AuCs$_{4}$I$_{2}$Br (P2/m) by r²SCAN+rVV10 => field gradient Vzz (Au) -1.26 ×10²¹ V/m², field gradient's asymmetry (Au) 0.05, quadrupole coupling size (Au) 16.7 MHz, highest NQR line (Au) 8.35 MHz
Rh$_{5}$Fe$_{2}$Ge (Pbam) by r²SCAN + SOC => orbital moments (spins along a, Fe) 0.061 μB, orbital moments (spins along c, Fe) 0.063 μB